## MIM capacitor stack with an amorphous Al2O3 dielectric, TaN(001) electrodes and 4.8 added O atoms per nm²
LAK results
remark: one small model of the interface
number of electrons gained by the electrode per unit interface area from Bader analysis: -5.55 per nm²

## dissociation of adsorbed CH2CCHCCH into adsorbed CHCCHCCH and H on Mo(321)
rev-vdW-DF2 results
breaking C-H bond distance at the TS: 1.50 Å
modulus of the imaginary harmonic frequency of the transition structure on a rigid slab: 1032 cm⁻¹
total net Bader charge of the adsorbed species in the TS geometry: -2.21 e
ZPE correction to the forward barrier: -0.14 eV

## N2H4 adsorbate on hexagonal La2O3(0001) bearing 10.0 OH per nm² from hydroxylation, intact molecule, surface coverage 0.83 nm^-2
RPBE-D3//r2SCAN+rVV10 results
remark: not checked against measurements; distant slab atoms move, so it may depend on the cell's size; one of several forms of this termination; the surface is metastable, as it has a lower form; a bond of the surface opens
electronic adsorption energy ΔE_ads, exothermic negative: -0.91 eV

## the gas-phase reaction ZnH(NEt2) → Zn + HNEt2
PBE0-D3(BJ) results
remark: not checked against measurements
enthalpy of activation at 298 K (one step): 243.4 kJ mol⁻¹
one-step entropy change on activation at 298 K and 1 bar: 4 J/(mol K)